compound & space group & functional & result \\
\hline
MgS & F-43m & r²SCAN, for its lowest face & surface energy 0.68 J/m²; ionisation energy of the face 6.61 eV \\
CuSn2Sb3 & Cc & r²SCAN+rVV10, for its lowest face & surface energy 0.61 J/m²; work function 4.81 eV \\
α-Ti$_{3}$AlC$_{2}$ & - & r²SCAN, for its lowest face & surface energy 2.12 J/m²; work function 4.52 eV \\
Ag$_{2}$ZnSiTe$_{4}$ & #82 & r²SCAN+rVV10, for its lowest face & surface energy 0.41 J/m² \\
DyHf$_{4}$Ru$_{5}$ & #123 & r²SCAN, for its lowest face & surface energy 1.98 J/m²; work function 2.42 eV \\
MgMo$_{2}$O$_{4}$ & #227 & r²SCAN+U, for its lowest face & surface energy 1.68 J/m²; ionisation energy of the face 4.00 eV \\
Ga$_{4}$GeSb$_{2}$Te & #121 & r²SCAN+rVV10, for its lowest face & surface energy 0.72 J/m²; ionisation energy of the face 4.79 eV \\
triclinic NiV$_{2}$O$_{6}$ & - & r²SCAN+U, for its lowest face & surface energy 0.52 J/m²; ionisation energy of the face 7.80 eV \\
Li$_{2}$Rh$_{2}$C & #123 & r²SCAN, for its lowest face & surface energy 0.89 J/m²; work function 1.90 eV \\
MnPtSb & F-43m & r²SCAN, for its lowest face & surface energy 1.11 J/m²; work function 4.14 eV \\
RuNbO$_{4}$ & #65 & r²SCAN, for its lowest face & surface energy 0.88 J/m²; work function 5.08 eV \\
HfNbB$_{3}$ & #63 & r²SCAN, for its lowest face & surface energy 3.05 J/m²; work function 4.19 eV \\
WGeAs & C2/m & r²SCAN, for its lowest face & surface energy 1.10 J/m²; work function 4.92 eV \\
YBiGeO$_{5}$ & #61 & r²SCAN, for its lowest face & surface energy 0.97 J/m²; ionisation energy of the face 5.76 eV \\
HgF$_{2}$ & #225 & r²SCAN, for its lowest face & surface energy 0.34 J/m²; ionisation energy of the face 8.14 eV \\
D019 Ti$_{3}$Ga & #194 & r²SCAN, for its lowest face & surface energy 2.03 J/m²; work function 4.10 eV \\
Ta$_{2}$Al$_{4}$C$_{5}$ & #166 & r²SCAN, for its lowest face & surface energy 1.14 J/m²; work function 3.67 eV \\
Zr$_{6}$ZnTe$_{2}$ & #189 & r²SCAN, for its lowest face & surface energy 1.34 J/m²; work function 3.56 eV \\
Fe$_{3}$Ir$_{8}$ & #12 & r²SCAN, for its lowest face & surface energy 2.31 J/m²; work function 5.22 eV \\
Ti3ZnN & Cmcm & r²SCAN, for its lowest face & surface energy 1.94 J/m²; work function 4.00 eV \\
Nb3Ge2 & P4/mbm & r²SCAN, for its lowest face & surface energy 1.73 J/m²; work function 4.20 eV \\
La2Bi & I4/mmm & r²SCAN+rVV10, for its lowest face & surface energy 0.77 J/m²; work function 2.44 eV \\
MgHf4N5 & I4/m & r²SCAN+rVV10, for its lowest face & surface energy 1.94 J/m²; work function 2.02 eV \\
LiMn$_{2}$Al$_{8}$ & #8 & r²SCAN, for its lowest face & surface energy 1.02 J/m²; work function 3.86 eV \\
zircon ThGeO$_{4}$ & - & r²SCAN, for its lowest face & surface energy 0.86 J/m²; ionisation energy of the face 7.29 eV \\
corundum-type Mg$_{4}$Ta$_{2}$O$_{9}$ & - & r²SCAN, for its lowest face & surface energy 1.23 J/m²; ionisation energy of the face 5.66 eV \\
Pt$_{3}$Ge & #140 & r²SCAN, for its lowest face & surface energy 1.33 J/m²; work function 5.32 eV \\
HfNbSn & #139 & r²SCAN, for its lowest face & surface energy 1.20 J/m²; work function 3.76 eV \\
Li$_{2}$ZnSnTe$_{4}$ & #121 & r²SCAN+rVV10, for its lowest face & surface energy 0.42 J/m²; ionisation energy of the face 4.39 eV \\
Sc$_{3}$VO$_{6}$ & #206 & r²SCAN, for its lowest face & surface energy 1.12 J/m²; ionisation energy of the face 3.98 eV \\
Mg$_{6}$Se$_{5}$S & #12 & r²SCAN, for its lowest face & surface energy 0.40 J/m²; ionisation energy of the face 5.60 eV \\
SrFe$_{2}$O$_{6}$ & #162 & r²SCAN, for its lowest face & surface energy 0.73 J/m²; ionisation energy of the face 6.70 eV \\